First-principles data

With DFT (r2SCAN), we obtain for cubic Ge4CO6 (space group F-43m) a hole mass in the heaviest direction of 12.89 mₑ, a holes' distance to the next band at their edge of 0.00 eV, a holes' least distance to the next band, among the states near their edge of 0.00 eV and a distance from the holes' edge to the other spin's of 0.00 eV.